Simulation summary

Calculations on orthorhombic C4 Nb1 Ta1 V2 (Pmmm, #47) with GGA-PBEsol yield a mean density of states in a window of roughly ±0.2 eV centred on EF of 0.501 states/eV per atom, a Voigt–Reuss–Hill shear modulus of 218.8 GPa, a Hill-averaged Young's modulus of 534.5 GPa, a Poisson's ratio νH in the Hill approximation of 0.222, a longitudinal wave speed cL in a polycrystal of 8.342 km/s and a speed of sound (shear waves, polycrystal) of 4.989 km/s.
Calculations on PtRh2Cd (Cmmm) with GGA-PBEsol yield a mean density of states in a window of roughly ±0.2 eV centred on EF of 1.025 states/eV per atom, an average vF of 3.981 10⁵ m/s, a Voigt–Reuss–Hill shear modulus of 86.93 GPa, a Hill-averaged Young's modulus of 231.0 GPa, a Poisson's ratio νH in the Hill approximation of 0.329 and a longitudinal wave speed cL in a polycrystal of 4.889 km/s.
Calculations on rhombohedral In1 N1 Zr2 (R-3m, #166) with r2SCAN-L yield a mean density of states in a window of roughly ±0.2 eV centred on EF of 0.449 states/eV per atom and an average vF of 3.769 10⁵ m/s.
With LAK, we obtain for tetragonal B2 La1 N1 Sb2 (I4/mmm, #139) a mean density of states in a window of roughly ±0.2 eV centred on EF of 0.292 states/eV per atom.
With GGA-PBEsol, we obtain for tetragonal Hf1 Sc1 Zn4 (P4/mmm, #123) a mean density of states in a window of roughly ±0.2 eV centred on EF of 0.664 states/eV per atom, an unscreened plasma energy averaged over polarisation directions of 5.433 eV, an intraband plasma energy for polarisation parallel to the basal plane of 5.778 eV, a ρ × λ (directional average) of 9.850 10⁻¹⁶ Ω m² and a ρ0λ within the basal plane of 8.775 10⁻¹⁶ Ω m².
Calculations on rhombohedral S1 Se3 Te1 Zn5 (R3m, #160) (keeping the Sn5SSe3Te lattice) with r²SCAN yield a mean density of states in a window of roughly ±0.2 eV centred on EF of 0.500 states/eV per atom.
With WC, we obtain for hexagonal Lu1 N2 Ta1 (P6_3/mmc, #194) a mean density of states in a window of roughly ±0.2 eV centred on EF of 0.019 states/eV per atom.
With AM05, we obtain for rhombohedral Au1 In1 La1 Pt1 (R3m, #160) a mean density of states in a window of roughly ±0.2 eV centred on EF of 0.546 states/eV per atom and an average vF of 6.016 10⁵ m/s.
With OFR2, we obtain for tetragonal Ge1 Pt1 Zr4 (I422, #97) a mean density of states in a window of roughly ±0.2 eV centred on EF of 1.078 states/eV per atom.
Calculations on TiTaCSi (Pmm2) with r²SCAN yield a mean density of states in a window of roughly ±0.2 eV centred on EF of 0.484 states/eV per atom.
Calculations on MoRu3 (P63/mmc) with optB86b-vdW yield a mean density of states in a window of roughly ±0.2 eV centred on EF of 1.008 states/eV per atom.
With r²SCAN, we obtain for MgYNiCu (F-43m) (on the lattice of MgScNiCu) a mean density of states in a window of roughly ±0.2 eV centred on EF of 0.567 states/eV per atom, an average vF of 5.970 10⁵ m/s, a maximum local spin moment of 0.000 Bohr magnetons, an unscreened plasma energy averaged over polarisation directions of 5.869 eV and a ρ × λ (directional average) of 9.005 10⁻¹⁶ Ω m².
Calculations on Hf4PdCu (P4/mmm) with TM yield a mean density of states in a window of roughly ±0.2 eV centred on EF of 0.609 states/eV per atom.
With GGA-PBEsol, we obtain for HfTiZn (P4/nmm) a mean density of states in a window of roughly ±0.2 eV centred on EF of 0.966 states/eV per atom, a Voigt–Reuss–Hill shear modulus of 57.04 GPa, a Hill-averaged Young's modulus of 147.7 GPa, a second-order elastic constant C11 of 181.0 GPa, a second-order elastic constant C12 of 70.30 GPa and a second-order elastic constant C13 of 105.9 GPa.
With PBEsol+SOC, we obtain for tetragonal Al1 Ru2 Sc3 (P4/mmm, #123) a mean density of states in a window of roughly ±0.2 eV centred on EF of 0.510 states/eV per atom.
Calculations on tetragonal Al2 Cd1 Zn2 (I4/mmm, #139) (keeping the Zn2InAl2 lattice) with r2SCAN+SOC yield a mean density of states in a window of roughly ±0.2 eV centred on EF of 0.389 states/eV per atom.
With GGA-PBEsol, we obtain for LaAg3Ga (I4mm) a mean density of states in a window of roughly ±0.2 eV centred on EF of 0.655 states/eV per atom, a Voigt–Reuss–Hill shear modulus of 14.25 GPa, a Hill-averaged Young's modulus of 40.40 GPa, a second-order elastic constant C11 of 82.65 GPa, a second-order elastic constant C12 of 75.80 GPa and a second-order elastic constant C13 of 82.57 GPa.
With OFR2, we obtain for BaSr2Mg (P4/mmm) a mean density of states in a window of roughly ±0.2 eV centred on EF of 1.358 states/eV per atom and an average vF of 2.630 10⁵ m/s.
Calculations on hexagonal C2 Ga1 Nb4 P1 (P-6m2, #187) with HISS yield a mean density of states in a window of roughly ±0.2 eV centred on EF of 0.292 states/eV per atom.
Calculations on TiHfNi (Fmmm) (on the lattice of TiTaNi) with AM05 yield a mean density of states in a window of roughly ±0.2 eV centred on EF of 1.104 states/eV per atom.
Calculations on tetragonal Pd3 Ta1 (I4/mmm, #139) (keeping the TaNi3 lattice) with SCAN yield a mean density of states in a window of roughly ±0.2 eV centred on EF of 0.262 states/eV per atom and an average vF of 6.692 10⁵ m/s.
Calculations on TiAl3-type Pd3In (I4/mmm, #139) (+1.5% [110] uniaxial strain) with GGA-PBEsol yield a mean density of states in a window of roughly ±0.2 eV centred on EF of 0.413 states/eV per atom, an average vF of 6.308 10⁵ m/s, a strain energy of 1.159 meV per atom and a uniaxial stress (tension positive) of 1.571 GPa.
Calculations on tetragonal Ge1 Si4 W5 (P4/mmm, #123) with r²SCAN (remark: doubtful) yield a mean density of states in a window of roughly ±0.2 eV centred on EF of 0.869 states/eV per atom.
With DFT-LDA, we obtain for rhombohedral Nb3 Ta2 Ti1 (R-3m, #166) (keeping the Ta2Nb3V lattice) a mean density of states in a window of roughly ±0.2 eV centred on EF of 1.227 states/eV per atom.
With HSE, we obtain for SrEuPt2Ge6 (Amm2) a mean density of states in a window of roughly ±0.2 eV centred on EF of 0.276 states/eV per atom, a near-EF spin polarization of -1.13 % and a maximum local spin moment of 6.960 Bohr magnetons.
Calculations on orthorhombic Al1 Ga1 Hg1 Sc1 (Pmmm, #47) with MS-PBEl yield a mean density of states in a window of roughly ±0.2 eV centred on EF of 0.326 states/eV per atom and an average vF of 8.040 10⁵ m/s.
Calculations on cubic Pd7 Zn1 (Fm-3m, #225) with HISS+SOC yield a mean density of states in a window of roughly ±0.2 eV centred on EF of 0.959 states/eV per atom.
Calculations on tetragonal vanadium monoboride (I4_1/amd, #141) with r²SCAN yield a mean density of states in a window of roughly ±0.2 eV centred on EF of 0.320 states/eV per atom.
Calculations on tetragonal Cu2 Mg1 Sn1 (P4/mmm, #123) with WC yield a mean density of states in a window of roughly ±0.2 eV centred on EF of 0.305 states/eV per atom.
With rVV10, we obtain for trigonal Bi2 In2 Te5 (P-3m1, #164) a mean density of states in a window of roughly ±0.2 eV centred on EF of 0.401 states/eV per atom, a Voigt–Reuss–Hill shear modulus of 12.88 GPa, a Hill-averaged Young's modulus of 34.60 GPa, a second-order elastic constant C11 of 57.85 GPa, a second-order elastic constant C12 of 25.57 GPa and a second-order elastic constant C13 of 29.88 GPa.
With GGA-PBEsol, we obtain for orthorhombic Co4 Hf1 Nb1 Si4 (Cmmm, #65) a mean density of states in a window of roughly ±0.2 eV centred on EF of 0.472 states/eV per atom.
With TM, we obtain for Pd4AuIn (C2/m) (at 6 GPa) a mean density of states in a window of roughly ±0.2 eV centred on EF of 0.450 states/eV per atom.